[DFT (r2SCAN)] Zr2Sn3O10 in Cmmm: volume = 12.4 A^3/atom